Compound	System	Method	Remark	Smallest pseudocubic lattice constant [angstrom]	Intermediate edge length of the pseudocubic cell [angstrom]	max(a$_{pc}$, b$_{pc}$, c$_{pc}$) [angstrom]
tetragonal (P42/nmc) ZrO2 with Al on 12.5% of the cation sites and compensating vacancies on 3.12% of the O sites	clamped to the polar phase's (111) plane at +2% biaxial strain, in its own lowest orientation, one quasi-random Zr28Al4O62 cell	r²SCAN+rVV10	not checked against measurements; the tetragonal cell is distorted, and is tetragonal only on average	5.081	5.104	5.242
tetragonal (P42/nmc) HfO2 with Y on 9.38% of the cation sites and V on 9.38% of the cation sites	stress-free, one quasi-random Hf26Y3V3O64 cell	r²SCAN+rVV10	not checked against measurements	5.063	5.089	5.183